Compound	Space group	System	Functional	Mean electron mass [electron masses]
cubic RbPbI₃	Pm3̄m	same cell size and shape as CsPbI₃	PBEsol	0.17
Na3As-type Na₃Sb	-	-	PBEsol	0.07